Computed values

protactinium uranium oxide PaU4O10 (I4/m); r2SCAN+U; heat of formation: -3.8 eV/atom
Cr4Rh2Ir3 intermetallic (C2/m); r²SCAN; heat of formation: -0.2 eV/atom
potassium mercury aluminum fluoride KHgAlF6 (P-31c); r²SCAN; heat of formation: -2.9 eV/atom
AgSn2 (I4/mcm); r²SCAN; heat of formation: 0.1 eV/atom
Zr2Rh3Cu4 intermetallic (C2/m); r²SCAN; heat of formation: -0.4 eV/atom
TiFeRhPt (I-4m2); r²SCAN; heat of formation: -0.7 eV/atom
Sc3CoCu2 intermetallic (Cmmm); r²SCAN; heat of formation: -0.3 eV/atom
sodium cerium actinium sulfide Na2CeAcS4 (P2/m); r2SCAN+rVV10; heat of formation: -2.1 eV/atom
RbK2CdF5 (Immm); r²SCAN; heat of formation: -2.8 eV/atom
CsNiHfS3 (P-1); r²SCAN; heat of formation: -1.5 eV/atom
Mg2Ag5Sn intermetallic (I4/mmm); r²SCAN; heat of formation: -0.1 eV/atom
C8H12CuN4O6V2 (P21/c); r2SCAN+rVV10; heat of formation: -0.6 eV/atom